| Formula | Space group | Theory | Bulk modulus K [GPa] | measured |
|---|---|---|---|---|
| γ-Ni | - | r2SCAN | 220 | bulk modulus = 176 GPa (fcc, commercial purity) |
| Ir₆TaGeSi | P-6 | MACE-MPA-0 (machine-learned potential) | 298 | - |
| YMnC | P4/nmm | PBEsol | 110 | - |
| TiSiO4 | Cmmm | r²SCAN+D3(BJ) | 275 | - |
| ZrGeSi₂O₈ | C2/m | SevenNet-0 (machine-learned potential) | 229 | - |
| ordered Al₀.₅In₀.₅GaO₃ | Cm | MACE-MPA-0 (machine-learned potential) | 138 | - |
| cubic Cs₂ZrI₆ | - | MACE-MPA-0 (machine-learned potential) | 6 | - |
| BaSrRuHfO6 | F-43m | MACE-MPA-0 (machine-learned potential) | 167 | - |
| Ba₂SrZr₃O₉ | P4/mmm | rigid-ion Morse (force field) | 181 | - |
| CuNbO3 | R-3c | SevenNet-l3i5 (machine-learned potential) | 200 | - |
| Ag₂SiTe₃ | Cc | MACE-MPA-0 (machine-learned potential) | 35 | - |
| ordered SnS₀.₈Se₀.₂ | C2/m | SevenNet-l3i5 (machine-learned potential) | 56 | - |
| PtAgCu₂ | P2/m | EAM (force field) | 127 | - |
| ordered GaP₀.₆As₀.₄ | R3m | PET-OMat-S (machine-learned potential) | 68 | - |
| HfZr2SiO8 | C222 | MACE-MPA-0+D3(BJ) (machine-learned potential) | 183 | - |
| LiAgTa₂O₆ | R3 | SevenNet-l3i5 (machine-learned potential) | 106 | - |